{"compound": "gas-phase dissociative ionization e⁻ + NsBu2 → CH3CHNCH(CH3)CH2CH3 + C2H5⁺ + 2 e⁻", "system": "parent molecule: di-sec-butylaminyl radical", "method": "CCSD(T)//ωB97X-D3(BJ)", "remark": "not checked against measurements", "thermochemical reaction threshold ΔE(0 K) [eV]": 8.84}
{"compound": "gas-phase dissociative electron attachment e⁻ + SiH2(iBu) → SiH(iBu)⁻ + H", "method": "PBE0-D3(BJ)//ωB97X-D3(BJ)", "remark": "not checked against measurements", "thermochemical reaction threshold ΔE(0 K) [eV]": 2.02}
{"compound": "gas-phase dissociative electron attachment e⁻ + Zr(NMe2)(OH)3 → Zr(OH)3 + NMe2⁻", "method": "ωB97M-V//ωB97X-D3(BJ)", "remark": "not checked against measurements", "thermochemical reaction threshold ΔE(0 K) [eV]": 3.18}
{"compound": "gas-phase dissociative electron attachment e⁻ + SnMe(OH) → SnMe⁻ + OH", "method": "r2SCAN-D4//ωB97X-D3(BJ)", "remark": "not checked against measurements", "thermochemical reaction threshold ΔE(0 K) [eV]": 2.84}
{"compound": "the gas-phase dissociative electron attachment e⁻ + SiMe3(NC4H8) → SiMe2(NC4H8) + CH3⁻", "system": "ligand: pyrrolidino", "method": "ωB97M-V//ωB97X-D3(BJ)", "remark": "not checked against measurements", "thermochemical reaction threshold ΔE(0 K) [eV]": 3.90}
{"compound": "the gas-phase dissociative electron attachment e⁻ + TiCp2Me2 → TiCpMe2 + Cp⁻", "method": "B2GP-PLYP-D3(BJ)//ωB97X-D3(BJ)", "remark": "not checked against measurements", "thermochemical reaction threshold ΔE(0 K) [eV]": 1.77}
{"compound": "gas-phase dissociative electron attachment e⁻ + SnMe2(OH)2 → SnMe2(OH) + OH⁻", "method": "PBE0-D3(BJ)//ωB97X-D3(BJ)", "remark": "not checked against measurements", "thermochemical reaction threshold ΔE(0 K) [eV]": 2.32}
{"compound": "gas-phase electron-impact dissociative ionization HCOCl + e⁻ → O⁺ + CHCl + 2e⁻", "method": "B2GP-PLYP-D3(BJ)//ωB97X-D3(BJ)", "remark": "not checked against measurements; a ground state's spin is unsure", "thermochemical reaction threshold ΔE(0 K) [eV]": 21.40}
{"compound": "gas-phase dissociative ionization e⁻ + tBuBr → CH3CBr(CH2)CH3⁺ (rearranged) + H + 2 e⁻", "system": "parent molecule: tert-butyl bromide", "method": "B2GP-PLYP-D3(BJ)//ωB97X-D3(BJ)", "remark": "this method's mean absolute error is over its lab check's limit", "thermochemical reaction threshold ΔE(0 K) [eV]": 11.02}
{"compound": "gas-phase dissociative ionization e⁻ + RuCp(SiH3)(CO)2 → RuCp(SiH3)(CO) + CO⁺ + 2 e⁻", "method": "B2GP-PLYP-D3(BJ)//ωB97X-D3(BJ)", "remark": "not checked against measurements", "thermochemical reaction threshold ΔE(0 K) [eV]": 16.05}
{"compound": "the gas-phase dissociative electron attachment e⁻ + RhCp(C2H4) → RhCp⁻ + C2H4", "method": "B2GP-PLYP-D3(BJ)//ωB97X-D3(BJ)", "remark": "not checked against measurements", "thermochemical reaction threshold ΔE(0 K) [eV]": 1.51}
{"compound": "gas-phase dissociative ionization e⁻ + Si(CH2SiMe3)F3 → SiF3⁺ + CH2SiMe3 + 2 e⁻", "method": "B2GP-PLYP-D3(BJ)//ωB97X-D3(BJ)", "remark": "not checked against measurements", "thermochemical reaction threshold ΔE(0 K) [eV]": 13.46}
{"compound": "the gas-phase ion-pair formation e⁻ + NiCl(NH2) → Ni(NH2)⁺ + Cl⁻ + e⁻", "method": "CCSD(T)//ωB97X-D3(BJ)", "remark": "not checked against measurements", "thermochemical reaction threshold ΔE(0 K) [eV]": 8.31}
{"compound": "gas-phase electron-impact dissociative ionization BiI2 + e⁻ → I⁺ + BiI + 2e⁻", "method": "r2SCAN-D4//ωB97X-D3(BJ)", "remark": "not checked against measurements", "thermochemical reaction threshold ΔE(0 K) [eV]": 12.13}
{"compound": "gas-phase dissociative ionization e⁻ + dmp → CH2NMe2 + C2H4⁺ + 2 e⁻", "system": "parent molecule: 3-dimethylaminopropyl radical", "method": "PBE0-D3(BJ)//ωB97X-D3(BJ)", "remark": "not checked against measurements", "thermochemical reaction threshold ΔE(0 K) [eV]": 10.94}
{"compound": "gas-phase dissociative ionization e⁻ + SiMe2(tBu) → SiMe2⁺ + tBu + 2 e⁻", "method": "r2SCAN-D4//ωB97X-D3(BJ)", "remark": "not checked against measurements", "thermochemical reaction threshold ΔE(0 K) [eV]": 9.78}
{"compound": "gas-phase electron-impact dissociative ionization CH2FCl + e⁻ → H⁺ + CHFCl + 2e⁻", "method": "ωB97M-V//ωB97X-D3(BJ)", "thermochemical reaction threshold ΔE(0 K) [eV]": 17.64}
{"compound": "gas-phase dissociative electron attachment e⁻ + Ge(OH)(OiPr) → Ge(OiPr) + OH⁻", "method": "ωB97M-V//ωB97X-D3(BJ)", "remark": "not checked against measurements", "thermochemical reaction threshold ΔE(0 K) [eV]": 2.80}
{"compound": "Cl⁻ formation from gaseous IrCl3Br by electron-induced ion-pair dissociation, leaving IrCl2Br⁺", "method": "CCSD(T)//ωB97X-D3(BJ)", "remark": "not checked against measurements; a ground state's spin is unsure", "thermochemical reaction threshold ΔE(0 K) [eV]": 8.06}
{"compound": "gas-phase dissociative electron attachment e⁻ + Ge(OH)(OtBu) → Ge(OtBu) + OH⁻", "method": "ωB97M-V//ωB97X-D3(BJ)", "remark": "not checked against measurements", "thermochemical reaction threshold ΔE(0 K) [eV]": 2.80}
{"compound": "gas-phase ion-pair formation e⁻ + GeMe3(NMe2) → GeMe2(NMe2)⁺ + CH3⁻ + e⁻", "method": "B2GP-PLYP-D3(BJ)//ωB97X-D3(BJ)", "remark": "not checked against measurements", "thermochemical reaction threshold ΔE(0 K) [eV]": 8.92}
{"compound": "the gas-phase dissociative electron attachment e⁻ + IrO2(OH) → IrO(OH) + O⁻", "method": "B2GP-PLYP-D3(BJ)//ωB97X-D3(BJ)", "remark": "not checked against measurements", "thermochemical reaction threshold ΔE(0 K) [eV]": 3.37}
{"compound": "Cl⁻ formation from gaseous MoFCl2 by electron-induced ion-pair dissociation, leaving MoFCl⁺", "method": "CCSD(T)//ωB97X-D3(BJ)", "remark": "not checked against measurements", "thermochemical reaction threshold ΔE(0 K) [eV]": 9.21}
{"compound": "gas-phase dissociative electron attachment e⁻ + ZrMe(OMe) → Zr(OMe) + CH3⁻", "method": "CCSD(T)//ωB97X-D3(BJ)", "remark": "not checked against measurements; a ground state's spin is unsure", "thermochemical reaction threshold ΔE(0 K) [eV]": 2.56}